Formula	Symmetry	System	Method	Result
chalcopyrite N2SiZn	-	carriers: holes	PBEsol, with HSE06's band energies	acoustic phonons' share of the holes' resistance, to the nearest 5% 15 %; holes' density-of-states mass on HSE06's bands 2.83 mₑ
Nb3Mo2Ru2Ga2	I4/mmm	-	PBEsol	bulk modulus 222 GPa